Simulation summary

Crystal	System	Theory	Remark	Lattice thermal conductivity at 300 K (1e17 defects/cm³) [W/(m K)]	Lattice thermal conductivity at 300 K (1e18 defects/cm³) [W/(m K)]	Lattice thermal conductivity at 300 K (1e19 defects/cm³) [W/(m K)]	Lattice thermal conductivity at 300 K (1e20 defects/cm³) [W/(m K)]	Lattice thermal conductivity at 300 K (1e21 defects/cm³) [W/(m K)]
monoclinic gallium(III) oxide	P_{i} center, charge +5, no free-carrier scattering, averaged over directions	r2SCAN + T-matrix and Boltzmann transport	this method missed its lab check on dopants that give free carriers; the defect's scattering is probably a little low; rough, as a distortion around the defect is nearly unstable	18.6	18.1	15.4	8.44	3.18